Calculated properties

formula & symmetry & case & experiment & functional & remark & result \\
\hline
NaH4AsO5 & P21/m & N substituting for O (next to 1 As and 3 H), 5% N & - & DFT (PBEsol) & doubtful: the cells may differ in a second way, such as a distortion that only some of them made, so their differences needn't come from the stated change & largest spin moment on one atom 0.208 μB \\
LaYP2 & R-3m & - & - & HSE06 hybrid DFT & - & density of states within about 0.4 eV of the Fermi level 0.059 states/eV per atom \\
LiCl2 & P-1 & sodium substitutional on lithium (Na_Li), 1 out of 8 & - & r2SCAN meta-GGA & - & theoretical widest gap near the Fermi level 3.066 eV; theoretical gap between filled and empty levels 3.066 eV \\
Co4N & Pm-3m & Mg substituting for Co (12-fold site), 12.5% Mg & - & AM05 & - & density of states within about 0.4 eV of the Fermi level 0.941 states/eV per atom; spin polarisation near the Fermi level -50.56 %; net spin moment of the cell 9.296 μB; largest spin moment on one atom 1.865 μB \\
stannite-type Cu2CdSiTe4 & - & chromium substitutional on cadmium (Cr_Cd), 1 out of 4 & - & PET-OMat-S (machine-learned potential) & - & substitution energy 1.24 eV \\
Zr10AlSnSb4 & C2 & neutral zirconium-site vacancy (V_Zr) (6-fold site), 32-site supercell & - & DFT-LDA & - & density of states within about 0.4 eV of the Fermi level 0.801 states/eV per atom \\
(11-20)-oriented Sc4ZnC2Bi surface & P-6m2 & 6.7 Å thick film & - & r2SCAN meta-GGA & - & work function 3.00 eV \\
(1 1 0)-oriented Hf2Pt3Pd surface & P4mm & 9.7 Å thick film & - & r2SCAN meta-GGA & - & surface energy 1.55 J/m² \\
PdCu3 & - & (100) film, about 7 Å thick, with Zn for the outermost Cu & - & SG4 & - & density of states within about 0.2 eV of the Fermi level 0.463 states/eV per atom \\
Ir7NiSnGe3 & Cm & - & - & r2SCAN meta-GGA & - & formation energy -0.05 eV per atom \\
α-SnO & P4/nmm & lutetium substitutional on tin (Lu_Sn), 1 out of 16 & - & rVV10 & - & substitution energy -2.71 eV \\
RhCu4Al5 & - & (110) surface slab, roughly 9 Å in thickness, a {310} face of the cubic parent, outermost copper substituted with cobalt & - & MGGAC & doubtful & work function 4.30 eV \\
tetragonal YSF & - & tellurium substitutional on sulfur (Te_S), 1 out of 8 & - & MACE-MPA-0+D3(BJ) (machine-learned potential) & - & substitution energy 2.48 eV \\
NbCo3Ni3Al & Amm2 & neutral cobalt-site vacancy (V_Co) (site 2 of 2), 32-site supercell & - & r2SCAN meta-GGA & - & density of states within about 0.4 eV of the Fermi level 0.750 states/eV per atom; spin polarisation near the Fermi level -43.12 %; net spin moment of the cell 13.32 μB; largest spin moment on one atom 1.342 μB \\
Rb2LaNb2O7Cl & P4/mmm & nitrogen substitutional on oxygen (N_O) (6-fold site), 14.3% N doping & - & AM05 & doubtful: differences from other cells or methods may come from unequal k-meshes, smearings or other settings & largest spin moment on one atom 0.556 μB \\
CsSnSe3 & P-1 & (100) surface, 5.9 Å film & - & PET-OMAD-S (machine-learned potential) & - & surface energy 0.14 J/m² \\
alpha-TeO2 & - & bromine substitutional on oxygen (Br_O), 1 out of 16 & - & r2SCAN meta-GGA & doubtful & largest spin moment on one atom 0.160 μB \\
Ba2Pt3PdGa4 & C222 & Pb substituting for Ga (site 2 of 3), 1 in 12 & - & HSE06 hybrid DFT & - & density of states within about 0.4 eV of the Fermi level 0.421 states/eV per atom \\
Al3P2As & P-4m2 & lead substitutional on aluminum (Pb_Al) (site 4 of 4), 1 out of 24 & - & HSE06 hybrid DFT & doubtful & net spin moment of the cell 0.500 μB; largest spin moment on one atom 0.065 μB \\
IrRh2Co4Ni & I4/mmm & - & - & r2SCAN meta-GGA & - & volume 12.4 Å³ per atom \\
L12 TiAl3 & Pm-3m & - & TiAl3 (I4/mmm): formation enthalpy -142.26 kJ/mol, or -0.36861 eV/atom (298 K) & DFT (PBEsol) & - & formation energy -0.38 eV per atom \\
α-Sn & Fd-3m & substitutional bromine impurity (Br_Sn), 1 out of 32 & - & r2SCAN meta-GGA & - & mean distance from the doped site to its 4 nearest neighbours 3.151 Å; change in volume per atom -0.221 % \\
Y6Al2O & Fm-3m & - & - & HSE06 hybrid DFT & - & formation energy -0.85 eV per atom \\
TaIrCo4 & F-43m & neutral tantalum-site vacancy (V_Ta), 24-site supercell & - & DFT (PBEsol) & - & density of states within about 0.4 eV of the Fermi level 1.289 states/eV per atom; spin polarisation near the Fermi level -52.21 %; net spin moment of the cell 24.59 μB; largest spin moment on one atom 1.550 μB \\
HfTiCu & I4mm & (110) surface, 6.4 Å film & - & r2SCAN meta-GGA & - & work function 3.94 eV \\
La2PtCuGe4 & Amm2 & (010) surface, 6.5 Å film & - & HSE06 hybrid DFT & doubtful: it includes the strain energy of another functional's geometry & surface energy 1.23 J/m² \\
FeSi2 & P4/mmm & (110) surface, 7.6 Å film & - & DFT-LDA & - & density of states within about 0.2 eV of the Fermi level 0.652 states/eV per atom \\
Mg2SnGeN4 & Pmn2_1 & - & - & WC & - & theoretical widest gap near the Fermi level 1.467 eV; theoretical gap between filled and empty levels 1.467 eV \\
2H-WS2 & - & gold substitutional on tungsten (Au_W), 1 out of 8 & - & rev-vdW-DF2 & doubtful & substitution energy 6.32 eV \\
WRhNi6 & I4/mmm & - & - & DFT-LDA & - & net magnetic moment 0.00 μB per atom \\
CaRuPtSi2 & I-4m2 & germanium substitutional on silicon (Ge_Si), 1 out of 10 & - & rMS-RPBEl & - & density of states within about 0.4 eV of the Fermi level 0.331 states/eV per atom \\
Cd2HgZnTe4 & Pm & Bi substituting for Hg, 1 in 4 & - & r2SCAN meta-GGA & - & lattice constant a 7.567 Å; lattice constant b 4.564 Å; lattice constant c 7.955 Å; mean distance from the doped site to its 4 nearest neighbours 3.083 Å; change in volume per atom 2.415 % \\